First-principles data

tetragonal CaMg8 (space group I4/mmm), Zn_Mg defect (next to 1 Ca and 11 Mg), 1 out of 24
functional: optB86b-vdW
remark: doubtful: it includes the strain energy of another functional's geometry
substitution energy: -0.05 eV

rhombohedral Ge3Si4 (space group R-3m), neutral Ge_i defect, 42-atom simulation cell, Si-rich chemical potentials
functional: SOGGA11
remark: doubtful: it includes the strain energy of another functional's geometry
formation energy: 3.20 eV

monoclinic Mn2O7PV (space group Cm), Al_Mn defect, 1 out of 8
functional: HSE06
remark: doubtful: the cell isn't fully relaxed
substitution energy: -2.21 eV

orthorhombic AuIrNbV5 (space group Pmm2)
functional: r2SCAN
formation energy: -0.28 eV/atom

orthorhombic BGa3NP3 (space group Amm2), neutral V_Ga defect (next to 1 N), cell size N_atoms = 32
functional: rev-vdW-DF2
calculated gap between filled and empty levels: 0.000 eV

(001) tetragonal AgAu2 surface (space group I4/mmm), 12.3 Å thick film
functional: HSE06
density of states within about 0.2 eV of the Fermi level: 0.203 states/eV per atom

(100) tetragonal AcOPZn surface (space group P4/nmm), 14.3 Å thick film
functional: r²SCAN+D3(BJ)
remark: doubtful: it includes the strain energy of another functional's geometry
surface energy: 1.11 J/m2

ScZn2 (space group P6/mmm), (11-20) surface, 4.3 Å film
functional: r²SCAN+rVV10
density of states within about 0.2 eV of the Fermi level: 1.039 states/eV per atom

cubic HfMgPdPt (space group F-43m)
functional: PET-OMat-S (machine-learned potential)
formation energy: -0.89 eV/atom

Ti4MoBi (space group C2/m), (010) surface, 6.8 Å film
functional: MS-B86bl
remark: doubtful: it includes the strain energy of another functional's geometry
surface energy: 1.89 J/m2

(101) tetragonal Au2InMg3 surface (space group P4/mmm), 12.5 Å thick film
functional: r2SCAN
mean distance to the nearest neighbour: 2.812 Å
distance between the film's outermost nuclei: 11.03 Å
shortest distance between two atoms: 2.680 Å

(100) orthorhombic PtRh2V surface (space group Ama2), 6.5 Å thick film
functional: HSE06
calculated band gap: 0.00 eV

monoclinic Pt4S10Sn (space group C2/m), neutral V_S defect (site 4 of 5), 30-atom supercell, referenced to the pure elements
functional: HSE06+D3(BJ)
remark: doubtful: it includes the strain energy of another functional's geometry
formation energy: 2.70 eV

(10-10) trigonal CaSn2Te3 surface (space group P-3m1), 15.4 Å thick film
functional: WC
remark: doubtful: it includes the strain energy of another functional's geometry
surface energy: 0.48 J/m2

hexagonal Ge5Y3 (space group P-62c)
functional: PBEsol
density of states within about 0.4 eV of the Fermi level: 0.309 states/eV per atom

orthorhombic Al3As4Ga2P (space group Imm2)
functional: LAK
hole mass (harmonic mean over directions): 0.259 m_e

half-Heusler GePtTi (space group F-43m), Lu_Ti defect, 1 out of 8
functional: r2SCAN
lattice constant a: 5.996 Å
mean distance from the doped site to its 4 nearest neighbours: 2.698 Å
change in volume per atom: 2.362 %

(001) orthorhombic cobalt tellurite surface (space group Pnma), 10.5 Å thick film
functional: r2SCAN
remark: not the ground state
ionization energy: 5.05 eV

monoclinic Al4Mo (space group Cm)
functional: r2SCAN
density of states within about 0.4 eV of the Fermi level: 0.338 states/eV per atom

Al3NiTi2, thin (10-10)-oriented layer, around 9 Å in thickness, indices relative to the ordered structure's axes, outermost Al exchanged for Si
functional: WC
work function: 3.78 eV

trigonal MoSe8Ta2W (space group P3m1), I_Se defect (site 1 of 8), 1 out of 24
functional: rVV10
substitution energy: 0.05 eV

PuSe (space group Fm-3m), Hf substituting for Pu, 1 in 16
functional: r2SCAN
substitution energy: 2.78 eV

orthorhombic Al2GaInP4 (space group P2221), Zn_Ga defect, 1 out of 4
functional: r²SCAN0
remark: doubtful
net spin moment of the cell: 1 μB

In8S3Se3Te2, 2D sheet
functional: PBEsol
remark: doubtful
ionization energy: 5.41 eV

beta-MgMoO4 (space group C2/m), V substituting for Mo (site 2 of 2), 1 in 4
functional: HSE06
lattice constant a: 10.19 Å
lattice constant b: 9.356 Å
lattice constant c: 6.970 Å
mean distance from the doped site to its 4 nearest neighbours: 1.704 Å
change in volume per atom: -1.030 %

(110) monoclinic Al2Ge4Sr3 surface (space group C2/m), 15.8 Å thick film
functional: HSE06
remark: doubtful: the differences between the cells may be largely numerical noise or rounding
work function: 3.00 eV

(10-10) hexagonal Al3Ga2PtSc3 surface (space group P-62m), 17.3 Å thick film
functional: r2SCAN
mean distance to the nearest neighbour: 2.662 Å
distance between the film's outermost nuclei: 16.17 Å
shortest distance between two atoms: 2.566 Å

tetragonal MgPt2SnSr (space group I-4m2), neutral Mg_Pt defect, cell size N_atoms = 25
functional: r2SCAN
mean outward shift of the defect site's first shell of neighbours: 0.069 Å
largest shift of a host atom: 0.162 Å

(11-20) hexagonal CrMoN4W2 surface (space group P-6m2), 7.0 Å thick film
functional: MS-B86bl
density of states within about 0.2 eV of the Fermi level: 0.516 states/eV per atom

cubic ruthenium dioxide (space group Pa-3), vanadium on the Ru site, 1 out of 8
functional: LAK
remark: doubtful: it includes the strain energy of another functional's geometry
substitution energy: -3.29 eV

Hg2SiS4 (space group I-4), Ga substituting for Hg (site 2 of 2), 1 in 10
functional: PBEsol
calculated widest gap near the Fermi level: 1.328 eV
calculated gap between filled and empty levels: 0.000 eV

orthorhombic La2Ru5Si4 (space group Fmmm), neutral H_i defect, 33-atom supercell, referenced to the pure elements
functional: HSE06
remark: doubtful: it includes the strain energy of another functional's geometry
formation energy: -0.59 eV